Computed values

Task: estimate the rev-vdW-DF2//r2SCAN+rVV10 result for the etch step (*O)3SiBr + HF(g) → (*O)3SiF + HBr(g) (HF replacing Br) on α-cristobalite SiO2(101) with 4.9 single silanols per nm² (1.63 nm² cell) (remark: r2SCAN+rVV10 missed its lab check on barriers).
Answer: activation barrier (from the adsorbed state) 1.52 eV, transition-state energy (relative to the separated reactants) 1.01 eV and reverse barrier (from the adsorbed products) 1.80 eV

Task: estimate the HSE06-D3(BJ)//r2SCAN+rVV10 result for the etch step (*Ge)2(*SiH)SiF + HF(g) → (*Ge)2SiF2 + *SiH2 (HF breaking the Si-Si dimer bond; Ge in place of two of the site's Si neighbours) on Si(100)-(2×1), with one H on each dimer atom (1.18 nm² cell) (remark: r2SCAN+rVV10 missed its lab check on barriers).
Answer: activation barrier (from the adsorbed state) 1.56 eV, transition-state energy (relative to the separated reactants) 1.24 eV and reverse barrier 2.63 eV